DFT results

rhombohedral Mg$_4$O [R$\bar{3}$m, No. 166] by r²SCAN → calculated E$_g$ 0.00 eV